crystal & symmetry & system & method & remark & closest lead–sulfur distance, charge state 0 [Å] & Δr(Pb) from the lattice site, q = 0 [Å] \\
\hline
tungstenite (WS₂) & P6₃/mmc & Pb substitutional on W & r²SCAN+rVV10 & this charge state isn't settled & 2.57 & 0.07 \\